Calculated properties

Formula & Space group & Theory & ΔE$_f$ [eV/atom] \\
\hline
triclinic Mn$_2$NiSbO$_6$ & P1, triclinic & PBE+U & -1.73 \\
monoclinic Zn$_2$Lu$_3$F$_{13}$ & C2/m, monoclinic & DFT-PBE & -3.41 \\
Nd2Au2Bi & P4/mbm & DFT-PBE & -0.81 \\
SrCuScSe3 & P21/m & HSEsol & -1.71 \\